Calculated properties

protolytic elimination of CH4 from Nb(CH3)3Cl2 + CH3OH to form Nb(CH3O)(CH3)2Cl2 in the gas phase by CCSD(T)//ωB97X-D3(BJ) (remark: the same calculation in ωB97M-V missed its lab check on activation energies; its basis overbinds saddles with such heavy atoms, so the barrier is probably too low) → singlet TS enthalpy relative to isolated reactants (T = 298 K) 23.0 kJ/mol
aminated monoclinic HfO2(001) bearing 3.8 μ-NH2 and 3.8 μ-OH per nm², band of the scissor of NH2 bonded to two Hf (one mode per cell) at the reacting site before the step N-H* + SiMe3(NMe2) → N-SiMe3* + HNMe2, slab model with a cell area of 1.1 nm² by rev-vdW-DF2 (remark: such values missed their lab check in r2SCAN+rVV10) → harmonic frequency ω 1516 1/cm
fluorinated alpha-Al2O3(0001), 10.2 F/nm², reaction Al* + 3 F* + CH3CN(g) → Al vacancy + AlF3(CH3CN)(g) at a top Al atom (originally bonded to 3 F and 3 O), with surface reconstruction, 1.37 nm² surface cell by RPBE//r2SCAN+rVV10 (remark: not checked against measurements; the surface has many rebuilt forms, and lower ones may exist) → overall reaction energy per atom removed 1.64 eV
substitutional Sn on the Ni site in amorphous Ni60Nb40, site-averaged by RPBE on r2SCAN geometries (remark: the same calculation in r2SCAN missed its lab check; a learned potential made the glass; only 1 site gave a value; sites were chosen for an easy hop of the host's atom) → relative activation energy for vacancy hopping vs Ni (barrier difference less binding) -0.38 eV
a-Ga-Zn-O (cation ratio Ga:Zn = 1:5), Zn atom (neighbours O at 1.96, 1.97 and 2.22 Å; nearest metal Zn at 2.60 Å; 2.19 Å from the defect) with the most spin in its sphere at an O vacancy holding one H (charge 0; as H on metal; the missing O was bonded to 4 Zn; nearest metals Zn at 1.9 Å, Zn at 1.9 Å, Zn at 2.2 Å, Zn at 2.7 Å and Zn at 2.9 Å) by HSE06 on r2SCAN geometries (remark: not checked against measurements; a learned potential made the glass; it may ionize in a larger cell; the isotropic part lacks core polarization; this form is never the stable one in HSE06) → ⁶⁷Zn isotropic hyperfine parameter A_iso 367 MHz, principal ⁶⁷Zn hyperfine coupling constant of smallest magnitude 355 MHz, zinc-67 principal hyperfine parameter A of intermediate magnitude 358 MHz, ⁶⁷Zn hyperfine tensor eigenvalue of greatest magnitude 386 MHz
rutile TiO2 [P42/mnm], Hg on Ti's site, net spin 0 μB at charge +2 and 1 μB at charge +1 by DD-r2SCAN (remark: one charge is never the lowest (negative U); depends on the cell's size; such values missed their lab check) → 0 K emission peak width (FWHM) for capture of a CBM electron by the +2 charge state 0.59 eV
beta-Si3N4, Ti atom occupying a Si lattice site neighboring a Mg atom occupying a Si lattice site (Ti_Si–Mg_Si), ground-state structure at each charge state q by DFT (r2SCAN) (remark: its two charges lie on unlike sites or axes; not checked against measurements) → trap level Et − Ev (1-/0) 0.19 eV, pressure coefficient of the energy separation from the VBM up to the (0/-1) level 19 meV/GPa, d[EC − ε(0/-1)]/dP -5 meV/GPa
bulk crystalline ScF3 [Pm-3m], etch reaction ScF3(s) + 2 NH3(g) → ScF(NH2)2(g) + 2 HF(g) by HSE06-D3(BJ)//r2SCAN+rVV10 (remark: only r2SCAN+rVV10 has a lab check's verdict) → overall reaction energy per atom removed 6.25 eV